Computed values

According to r2SCAN, a carbon-on-arsenic substitution adjacent to an arsenic vacancy defect in ZB gallium arsenide (net spin 0 μB at charge 0 and 1 μB at charge -1, in a metastable form at charge 0) (remark: one charge is never the lowest (negative U); such values missed their lab check) has a Franck–Condon relaxation energy in charge state 0 after a vertical transition from charge state -1 of 0.34 eV, a Huang–Rhys factor in charge state 0, starting from the geometry of charge state -1 of 30, an effective phonon energy ħΩ in charge state 0, along the 0/-1 configuration coordinate of 11 meV, a Franck–Condon relaxation energy in charge state -1 after a vertical transition from charge state 0 of 0.44 eV, a Huang–Rhys factor in charge state -1, starting from the geometry of charge state 0 of 36 and an effective phonon energy ħΩ in charge state -1, along the 0/-1 configuration coordinate of 12 meV.
According to r2SCAN, an O atom (bonded to 2 In and 2 Zn; 3.58 Å from the defect) at an O vacancy holding two H (charge +2; as one H on metal and a hydroxyl; the missing O was bonded to 1 In and 3 Zn; nearest metals Zn at 1.9 Å, Zn at 2.0 Å, In at 2.2 Å, Zn at 2.2 Å and Zn at 2.8 Å) in amorphous In-Zn oxide (In:Zn = 1:2) (remark: not checked against measurements; a learned potential made the glass; without the cell's charged background, about 0.2 eV higher per unit of positive charge; with the core hole its sign may differ) has an initial-state ΔBE(O 1s) vs. the O mean in the defect-free film of 0.71 eV and a defect-induced initial-state shift in the O 1s binding energy of the same atom of -0.13 eV.
At the HSE06 level, a nickel-on-germanium substitution in rutile germanium dioxide (P42/mnm) (charge -1, spin 1/2, about D2h symmetry, nucleus: Ge with 6 O at 1.87 to 1.94 Å, 3.4 Å from the atom with the most spin, mean of 4 alike) (remark: the isotropic part lacks core polarization) shows a ⁷³Ge principal hyperfine coupling constant of smallest magnitude of -1.37 MHz, a ⁷³Ge principal hyperfine coupling constant of intermediate magnitude of -1.41 MHz and a largest-magnitude principal value of the ⁷³Ge hyperfine tensor of -1.57 MHz.
At the LAK on r2SCAN geometries level, a Zn atom (bonded to 3 O; 3.65 Å from the defect) at an O vacancy holding one H (charge -1; as H on metal; the missing O was bonded to 2 In and 2 Zn; nearest metals Zn at 1.8 Å, Zn at 1.9 Å, In at 2.1 Å, In at 2.6 Å and Zn at 3.7 Å) in amorphous InGaZnO_x (In/Ga/Zn molar ratio 3/1/1) (remark: such values missed their lab check; a learned potential made the glass; it may ionize in a larger cell; metals trap two of the electrons, and in HSE06 such forms are almost never as stable as charge +1) shows a ⁶⁷Zn quadrupolar coupling constant C_Q of 17.9 MHz.
At the r2SCAN level, Rh migration by the interstitial mechanism in V2N (P-31m) shows a Bader charge of Rh in the lowest-energy configuration of -1.54 e, a Rh magnetic moment in the lowest-energy configuration of 0 μ_B, a defect-induced volume change upon relaxation, lowest-energy state of 18.7 Å3 and a shortest Rh-V distance in the lowest-energy state of 2.16 angstrom.
At the HSE06 on r2SCAN geometries level, MgZnO2(Pmc21):Nb_Zn 12.5%, 2.6×10²¹ cm⁻³ (ordered alloy, periodic array of neutral dopants, at the undoped r2SCAN lattice, site symmetry m, no spin-orbit coupling) (remark: not checked against measurements; the host is distorted throughout the cell; another form is close in energy, and other methods may prefer it) shows a calculated mean position of the majority-spin Nb d level in the band gap with respect to the valence band top of 3.31 eV, a calculated low-energy edge of the majority-spin niobium d level in the forbidden gap, referenced to the valence band top of 3.29 eV, a calculated maximum energy of the majority-spin Nb d-derived gap states above the VBM of 3.33 eV, an occupancy of the majority-spin in-gap Nb d level of 100 % and a Nb character of the majority spin in-gap Nb d level of 79 %.
At the transition-state theory on PBEsol level, an isolated Zr adatom at the A-type step (square microfacet) of Pt(111) (remark: the same calculation in r2SCAN+rVV10 missed its lab check on barriers; the adatom is metastable, as it's lower once it enters or rearranges the surface) shows a periphery-diffusion hopping rate per path along the foot of the step at 25 °C of 0.46 s⁻¹, a periphery-diffusion hopping rate per path along the foot of the step at 100 °C of 190 s⁻¹, a periphery-diffusion hopping rate per path along the foot of the step at 250 °C of 170000 s⁻¹ and a periphery-diffusion hopping rate per path along the foot of the step at 400 °C of 7.6e+06 s⁻¹.
At the r2SCAN on r2SCAN+rVV10 geometries level, a surface Al atom (bonded to 8 Al, and to Si of the adsorbate; 0.1 Å above the adsorbate-free surface's top heavy atom; one of 2 alike) beside the adsorbed product of the step SiH2Cl* → SiH2* + Cl* (earlier: SiH2Cl2 dissociates at its bond to Cl) on bare Al(111) (coverage 0.91 per nm²) (remark: the product may have lower forms) shows a Q_Bader of Al (ground state) of 0.49 e and an Al Bader charge (core-hole state, incl. hole charge) of -1.23 e.
At the TASK on r2SCAN geometries level, Ge-doped InAlP2 (P-4m2, 1.4×10²¹ cm⁻³, 12.5% of In sites substituted) (ordered alloy, periodic array of neutral dopants, at the undoped r2SCAN lattice, no spin-orbit coupling) (remark: not checked against measurements) shows a doping-induced valence band edge shift (aligned at the host cores) of -0.054 eV, a Bloch spectral weight of the VB edge of 96 %, a Ge character of the VBM of 0.6 %, a difference in valence band edge energy between spin channels (minority minus majority) of 0.031 eV, a dopant-induced CB edge shift (host-core reference) of -0.119 eV and a fraction of spectral weight preserved at the conduction band edge of 95 %.
At the r2SCAN level, a suspended (111)-oriented film, 0.39 nm in thickness, of tantalum carbide (TaC) (Fm-3m) (3 atomic layers, both faces Ta-terminated, 300 K, current along [1-21]) (remark: not checked against measurements) shows a ballistic electrical conductance per unit transverse length of 3.22 G₀/nm, a Sharvin conductance per unit area of 0.646 ×10¹⁵ S/m², a ballistic conductance per unit area relative to bulk of 0.583 and a conductivity relative to bulk at the same constant relaxation time of 0.202.
At the harmonic transition-state theory on optB88-vdW//rev-vdW-DF2 level, CH3CH2CH2CH2(ads) → CH3CH2CHCH2(ads) + H(ads) on the Ir(100) surface (remark: the same calculation in rev-vdW-DF2 missed its lab check on barriers) shows a log10 of the rate constant of the forward reaction in s⁻¹ at 200 °C of 10.2, a log10 of the rate constant of the forward reaction in s⁻¹ at 300 °C of 10.6, a log10 of the rate constant of the forward reaction in s⁻¹ at 400 °C of 11.0 and a log10 of the reverse rate coefficient in s⁻¹ per surface site at 300 °C, for unit coverages of the reacting species of 5.4.
According to RPBE//rev-vdW-DF2, the reaction OH* → H* + O* on Ni-terminated δ-Ni2Si(100) (axes b < a < c) precovered with 13.4 Si per nm² (1.05 nm² cell) (remark: not checked against measurements; the surface itself rearranges) has an energy of reaction with all species adsorbed separately of -0.46 eV.
At the PBEsol on HSE06 geometries level, cobalt in an interstitial position in sapphire (alumina) (charge +2, spin 3/2, about Ci symmetry, nucleus: Co with 6 O at 1.98 to 1.99 Å and 2 Al at 2.25 Å, part of the defect and with the most spin) shows a spin density integrated over the atom's Voronoi cell of 2.422 electrons.
According to HSE06 ΔSCF on r2SCAN+rVV10 geometries, a surface O atom (bonded to Si, and to Sb of the adsorbate; 0.4 Å below the adsorbate-free surface's top heavy atom) beside the adsorbed product of the step O-Sb(NMe2)2* + H2S → O-Sb(NMe2)(SH)* + HNMe2 (earlier: Sb(NMe2)3 binds at O-H and loses NMe2 as HNMe2) on α-cristobalite SiO2(101) with 4.9 single silanols per nm² (coverage 0.61 per nm²) (remark: its lab check passed, but had no case like this; the product may have lower forms; less sure, as electrons probably drifted into a level that the hole pulls down) has an O 1s BE (vs. E_vac of the adsorbate-free surface, one-point calibration to experiment) of 536.80 eV and a XPS chemical shift of O 1s from the substrate component of -1.15 eV.
According to RPBE, interstitial N next to a vacancy of Al in HfAl (Cmcm) (in a hole beside the vacant site) (remark: not checked against measurements; a lower pair with a displaced host atom isn't counted) has a formation energy relative to the most stable N site in the extreme Hf-rich limit, where a native defect has zero formation energy of 0.74 eV, a formation energy relative to the most stable N site in the extreme Al-rich limit, where a native defect has zero formation energy of 1.92 eV and a relative formation energy of N (most stable site = 0) at chemical potentials midway between the two limits of 1.33 eV.
According to HSE06-D3//r2SCAN+rVV10, aniline adsorbed on fluorinated anatase TiO2(001), with 4.7 terminal F per nm² (coverage 0.78 per nm², intact) (remark: not checked against measurements; the real surface's reconstruction is left out) has an E_ads (negative for stable adsorption) of -1.34 eV.
According to r2SCAN, an O atom (bonded to 2 Ga and 2 Zn; 3.58 Å from the defect) at interstitial H (charge +1; as a hydroxyl; nearest metals Zn at 2.4 Å, Ga at 2.4 Å, Zn at 2.6 Å, In at 2.7 Å and Ga at 2.8 Å) in amorphous InGaZnO_x (In/Ga/Zn molar ratio 1/1/4) (remark: not checked against measurements; a learned potential made the glass; includes a lasting rearrangement of the glass; without the cell's charged background, about 0.2 eV higher per unit of positive charge; with the core hole its sign may differ) has an initial-state ΔBE(O 1s) vs. the O mean in the defect-free film of 0.11 eV and a defect-induced initial-state shift in the O 1s binding energy of the same atom of 0.20 eV.
At the HISS level, N_O point defect close to the interface of amorphous Al2O3 on amorphous InGa3Zn2O8 (2.5 Å into the amorphous InGa3Zn2O8 from interface 1) (remark: one site in one model; a metastable level in HSE06; includes a wider rearrangement of the stack; an unsure charge correction; the same calculation in HSE06 missed its lab check) shows a +3/+2 trap level above the valence band edge of amorphous InGa3Zn2O8 of 2.47 eV.
At the harmonic transition-state theory on r2SCAN+rVV10//rev-vdW-DF2 level, CH3O* dissociation to HCHO* + H* on the RuAl(110) surface exposing both Al and Ru (remark: the same calculation in rev-vdW-DF2 missed its lab check on barriers; the slab's lower magnetic state isn't used) shows a log10 of the rate constant of the forward reaction in s⁻¹ at 200 °C of 7.7, a log10 of the rate constant of the forward reaction in s⁻¹ at 300 °C of 8.5, a log10 of the rate constant of the forward reaction in s⁻¹ at 400 °C of 9.1 and a log10 of the reverse rate coefficient in s⁻¹ per surface site at 300 °C, for unit coverages of the reacting species of 4.4.
According to r2SCAN, cadmium diffusion by exchange with a vacancy in zirconium diboride (ZrB2) (P6/mmm) (on Zr's site, paired with a vacancy of Zr) (remark: not checked against measurements; may not be converged with the cell's size) has a solute–vacancy binding energy (positive = attractive) of -0.07 eV.
According to PBEsol ΔSCF on r2SCAN+rVV10 geometries, an O atom (in CHO2; bonded to C, and to Si of the surface) of the adsorbed product of the step NH2* + HCOOH → O2CH* + NH3 on β-Si3N4 (10-10) facet functionalized with NH2 at 4.5/nm² and NH at 4.5/nm² (coverage 0.76 per nm²) (remark: its lab check passed, but had no case like this; the product may have lower forms) has an O 1s BE (vs. E_vac of the adsorbate-free surface, one-point calibration to experiment) of 537.21 eV.
According to HSE06, Ga_Hf point defect close to the interface of amorphous HfO2 on amorphous In3GaZn2O8 (2.0 Å into the amorphous HfO2 from interface 2, at a site bonded to 7 O) (remark: one site in one model; involves a charge at which the stack's own anions bond to each other; this method missed its lab check) has a U_eff (q = 0) of -1.04 eV.
At the r2SCAN+rVV10 level, HfCp(NMe2)3 adsorbed on bare TiN(111), ending in Ti (coverage 0.68 per nm², intact) (remark: partly dissociated, with a bond stretched by over 18%; may include a change of the slab's magnetic state; the slab's magnetism is unchecked; the slab's magnetism is probably much exaggerated; at best metastable, as a reacted form is lower in r2SCAN+rVV10) shows a shortest adsorbate–surface Hf–Ti distance of 2.90 angstrom, a shortest adsorbate–surface N–Ti distance of 2.25 angstrom, a shortest adsorbate–surface H–Ti distance of 2.20 angstrom, a largest Δr(Hf–C) upon adsorption of 2.293 angstrom and a maximum change in C–C bond length upon adsorption of 0.154 angstrom.
According to HSE06, a fluorine-on-oxygen substitution adjacent to a lutetium-on-hafnium substitution in monoclinic hafnium oxide (P21/c) (in its lowest form at each charge) (remark: the supercell may bias an open shell's anisotropy; not checked against measurements) has a P_min (q = -1, EF at VBM), lowest principal value of the elastic dipole tensor Pij (P > 0 for expansion) of 5.6 eV, an intermediate principal double-force moment of the defect (elastic dipole, positive = expansive), charge -1, Fermi level at the top of the valence band of 6.9 eV and a largest eigenvalue of the defect force-dipole tensor at charge -1, with the Fermi level at the valence band edge (positive when the defect expands the lattice) of 12.6 eV.